With r2SCAN+rVV10, we obtain for Pd₂Ga (space group Pnma, orthorhombic) a magnetization M of 0.00 μB/atom.